α-cristobalite SiO2(101) terminated by 4.9 non-geminal single silanol groups per nm², reaction O-Y(C5H5)2* + O3 → O-Y(C5H5)(C5H5O3)* (oxidant's insertion; following O-H* + YCp3 → O-Y(C5H5)2* + CpH; the grafted Y is bonded to one O and one OH of the surface), surface cell area 1.63 nm² by r2SCAN+rVV10 -> distance between C and O at the transition state, the shorter of two bonds the reaction forms 1.77 Å, TS bond distance C-O, longer of the two bonds formed in the reaction 2.58 Å, lower bound on the imaginary mode frequency at the first-order saddle point 255 cm⁻¹